First-principles data

1. LaOH (F-43m), F_{O} defect, sublattice concentration 1/8: DFT-PBEsol (remark: doubtful: the moment doesn't fit the electron count, so bands are partly filled on this k-mesh) M_tot per cell 0.554 Bohr magnetons, maximum spin magnetic moment on a single atom 0.019 Bohr magnetons
2. (11-20)-oriented Ru2Ni2Cu3 surface (R3m), 6.4 Å thick film: DFT-PBEsol γ_surf 2.47 J m-2
3. Ni2AlP (P21/c): DFT (LDA) (remark: doubtful: it includes the strain energy of another functional's geometry) ΔHf -0.61 eV per atom
4. In3GaP4 (I-42m), Ga_{In}^0 defect (site 1 of 2), 32-atom supercell, elemental reference states: SevenNet-0 (machine-learned potential) defect formation energy -0.26 eV
5. Pt2Sn (I4/mmm): PET-MAD-S 1.6 (machine-learned potential) volume 19.3 Å³/atom
6. CuGeO3 (C2/m): HSE06+D3 (remark: not the ground state) maximum spin magnetic moment on a single atom 0.740 Bohr magnetons
7. Ca2Mg2Cu (R-3m): DFT-r2SCAN cell length a 5.262 Å, lattice parameter c 16.13 Å, crystallographic density Dx 2.476 g/cm^3, ⟨dNN⟩ 2.840 Å, shortest interatomic distance d_min 2.629 Å
8. La8Ge5Te (I-4), neutral La vacancy (9-fold site), 28-atom cell: rMS-RPBEl DOS within ~0.4 eV of EF 0.559 states/eV per atom